Computed values

Task: estimate the rev-vdW-DF2 result for the splitting of CH₃NCH* into CH₃N* and CH* on the silicon-terminated (021) face of ZrSi₂ (c the shortest axis, b the longest) (remark: not checked against measurements).
Answer: reaction energy with each species adsorbed separately -1.04 eV

Task: estimate the optB88-vdW//r2SCAN+rVV10 result for the reaction HfCp(NMe2)3 → Hf(C5H5)(NMe2)2* + NMe2* (HfCp(NMe2)3 = (cyclopentadienyl)tris(dimethylamido)hafnium) on amorphous Ta₂O₅ with 4.7 OH/nm² (1.27 nm² cell) (remark: not checked against measurements; one patch of a glass that a learned potential made; the slab has a lower form).
Answer: final-state energy with products adsorbed, relative to reactants at infinite separation -2.20 eV

Q: What does r2SCAN+rVV10 give for the reaction Si-H* + SiMe3(NMe2) → Si-NMe2* + SiHMe3 (SiMe3(NMe2) = (dimethylamino)trimethylsilane) on Si₀.₅Ge₀.₅(100)(2×1) at 1 ML H coverage (one H on each dimer atom) (1.22 nm² cell) (remark: not checked against measurements; one random arrangement of the alloy)?
A: The final-state energy with products adsorbed, relative to reactants at infinite separation is -0.36 eV, the reaction energy including product desorption, relative to the separated reactants is -0.09 eV and the reaction energy for desorption of the gaseous product is 0.27 eV.

Q: What does r2SCAN+rVV10 give for the reaction Ru(chd)(CO)3 → C9H7O3Ru* + H* (by C-H scission; Ru(chd)(CO)3 = tricarbonyl(1,3-cyclohexadiene)ruthenium) at a full inhibitor layer of trimethoxy(propyl)silane (bound by Si(nPr)(OMe)3 → SiC6H15O3* + ½ H2; 1.9 per nm²) on clean Ru(0001) surface (1.57 nm² cell) (remark: not checked against measurements; no path to this product was searched; the inhibitors move aside, over an unknown barrier)?
A: The final-state energy with products adsorbed, relative to reactants at infinite separation is -1.60 eV.

Q: What does r2SCAN+rVV10 give for the reaction ethanedithiol → C2H5S2* + H* (by S-H scission; ethanedithiol = 1,2-ethanedithiol) on amorphous Al₂O₃ with 7.2 OH/nm² (1.11 nm² cell) (remark: not checked against measurements; one patch of a glass that a learned potential made; the slab has a lower form)?
A: The final-state energy with products adsorbed, relative to reactants at infinite separation is -0.82 eV.

Task: estimate the optB88-vdW//rev-vdW-DF2 result for C₂H₅(a) → CH₃(a) + CH₂(a) on the iridium (211) surface (remark: not checked against measurements).
Answer: reaction energy with each species adsorbed separately -0.42 eV

Q: What does r2SCAN+rVV10 give for the etch step (*N)3Si(NH2) + HF(g) + H2O(g) → (*N)2SiF(NH2) + *NH + H2O(g) (HF breaking the Si-N back bond, with H2O as the proton's relay) on amorphous Si3N4 with 4.3 NH2 and 4.3 NH per nm² (at the Si that starts bonded to N at 1.73, N at 1.73, N at 1.79 and N at 1.79 Å, whose 1.79 Å bond breaks, 1.16 nm² cell) (remark: not checked against measurements; its edge-sharing tetrahedra may be unusually reactive; one patch of a glass that a learned potential made; one site of one small amorphous model; the surface is metastable, as it has a lower form)?
A: The energy of reaction for infinitely separated reactants and products is -0.62 eV and the energy of reaction from infinitely separated reactants to surface-bound products prior to desorption is -1.20 eV.

Q: What does rev-vdW-DF2 give for the formation of Al(CH₃CH(CH₂)CH₃)* and Br* from Al(CH₃CH(CH₂)CH₃)Br* on the Al-terminated (110) facet of Al₃Ta (remark: this method puts whole depositions too far uphill)?
A: The reaction energy with each species adsorbed separately is 0.38 eV.

Q: What does r2SCAN+rVV10//rev-vdW-DF2 give for SiCH₃* dissociation to CH₃* + Si* at the (111) surface of nickel (remark: not checked against measurements)?
A: The reaction energy with each species adsorbed separately is 0.60 eV.

Q: What does PBE0-D3(BJ) on r2SCAN+rVV10 geometries give for the reaction Si-CH3 + NH3 → Si-NH2 + CH4 of one molecule with one Si-CH3 bond in organosilicate glass (SiCOH) with two methyl groups to three Si (modelled as Si27C18O45H54) (mean over 3 typical bonds) (remark: the same calculation in r2SCAN+rVV10 missed its lab check on reaction energies; the glass is a bond-switching model)?
A: The overall reaction energy from the separated molecule and glass to the reacted glass and gaseous by-product (negative if exothermic) is -0.67 eV.

Task: estimate the r2SCAN+rVV10//rev-vdW-DF2 result for loss of one Cl atom from adsorbed SiClI₃ to the surface, forming SiI₃* and Cl*, on Si-terminated NbSi₂(101̄2) (remark: not checked against measurements).
Answer: reaction energy with each species adsorbed separately -1.43 eV

Task: estimate the rev-vdW-DF2 result for loss of one Cl atom from adsorbed AlHCl₂ to the surface, forming AlHCl* and Cl*, on Al-terminated RuAl(100) (remark: this method puts whole depositions too far uphill).
Answer: reaction energy with each species adsorbed separately 0.38 eV

Q: What does optB88-vdW//rev-vdW-DF2 give for the reaction HCl* → Cl* + H* on Si-terminated C54-TiSi2(111) precovered with 10.3 Cl per nm² (1.36 nm² cell) (remark: not checked against measurements; the surface itself rearranges; the layer rearranges into a lower form than its reference; an adsorbed state may be short-lived; the layer has a lower arrangement that the search missed; may include a further rebuilding of the surface)?
A: The reaction energy with each species adsorbed separately is -0.65 eV.

Q: What does optB88-vdW//rev-vdW-DF2 give for the reaction CH3C(CH2)CH3* → CH3C(CH2)CH2* + H* on Al/Rh-terminated RhAl(110) (remark: not checked against measurements)?
A: The reaction energy with each species adsorbed separately is -0.03 eV.

Q: What does rev-vdW-DF2 give for the reaction MoF₆* + B* → MoF₅* + BF* on Mo(110) precovered with 23.2 B per nm² (1.12 nm² cell) (remark: this method puts whole depositions too far uphill; a ligand has nearly left the adsorbed molecule)?
A: The reaction energy with each species adsorbed separately is -2.09 eV.

Task: estimate the r2SCAN+rVV10 result for the reaction [C2H6N]* + MoCl5 → Cl* + [C2H6N]MoCl4* at a full inhibitor layer of (dimethylamino)trimethylsilane (bound by SiMe3(NMe2) → SiC3H9* + C2H6N*; 0.8 per nm²) on bare amorphous HfO2 (1.19 nm² cell) (remark: not checked against measurements; one patch of a glass that a learned potential made).
Answer: final-state energy with products adsorbed, relative to reactants at infinite separation -3.27 eV and reaction energy including product desorption, relative to the separated reactants -1.18 eV

Task: estimate the RPBE//rev-vdW-DF2 result for CH₂CH* dissociation into CH₂* and CH* on the Ni/Si-terminated NiSi(111) surface (remark: not checked against measurements).
Answer: reaction energy with each species adsorbed separately 0.48 eV

Task: estimate the rev-vdW-DF2 result for the reaction RhCl(PF3)* → Rh(PF3)* + Cl* on Rh(111) (remark: this method puts whole depositions too far uphill).
Answer: reaction energy with each species adsorbed separately 0.29 eV

Q: What does rev-vdW-DF2//r2SCAN+rVV10 give for the reaction Hf(NMe2)4 → HfC8H24N4(H2)* (in which the surface's O-H bond parts, with what it took from the surface in brackets; Hf(NMe2)4 = tetrakis(dimethylamido)hafnium) at a full inhibitor layer of (dimethylamino)trimethylsilane (bound by SiMe3(NMe2) + H* → SiC3H9* + C2H7N; 2.7 per nm²), less one molecule per cell, on amorphous WO3 with 4.1 OH per nm² (a model of tungsten's native oxide) (1.46 nm² cell) (remark: not checked against measurements; one patch of a glass that a learned potential made)?
A: The final-state energy with products adsorbed, relative to reactants at infinite separation is -0.32 eV.

Task: estimate the optB88-vdW//rev-vdW-DF2 result for CH₃CH₂CH₂CH₂* → CH₃CH₂CH₂CH* + H* on N/Ti-terminated TiN(100) (remark: not checked against measurements).
Answer: reaction energy with each species adsorbed separately 1.42 eV

Q: What does ωB97M-V//r2SCAN+rVV10 give for the reaction [C4H10O3P]H* + Hf(NMe2)4 → [C4H10O3P]Hf(NMe2)3* + HNMe2 (Hf(NMe2)4 = tetrakis(dimethylamido)hafnium) at a full inhibitor layer of butylphosphonic acid (bound by BuPO3H2 + OH* → PC4H10O3* + H2O; 4.5 per nm²), less one molecule per cell, on hydroxylated m-ZrO₂(1̄11) with 4.5 × 10¹⁴ bridging OH/cm² (1.33 nm² cell) (remark: not checked against measurements; a chelated product may be lower; the reference layer relaxed to a lower form)?
A: The final-state energy with products adsorbed, relative to reactants at infinite separation is -2.28 eV and the reaction energy including product desorption, relative to the separated reactants is -1.35 eV.

Q: What does r2SCAN+rVV10//rev-vdW-DF2 give for Ta(NH₂)F₅* dissociation into TaF₅* + NH₂* on the nitrogen-terminated (101̄1) surface of ε-TaN (remark: this method puts whole depositions too far uphill; a bond is so stretched that an adsorbate may be little more than its pieces)?
A: The reaction energy with each species adsorbed separately is -1.16 eV.

Task: estimate the optB88-vdW//rev-vdW-DF2 result for Hf(NH)Cl₄* dissociation into HfCl₄* and NH* on the Hf/N-terminated HfN(100) surface (remark: this method puts whole depositions too far uphill; the program warned about an electronic state).
Answer: reaction energy with each species adsorbed separately 1.00 eV

Q: What does rev-vdW-DF2 give for the reaction TiCpCl3* + Al(CH3)3* → Al(CH3)3Cl* + TiCpCl2* on Al-terminated γ-TiAl(110) (remark: this method puts whole depositions too far uphill)?
A: The reaction energy with each species adsorbed separately is -0.64 eV.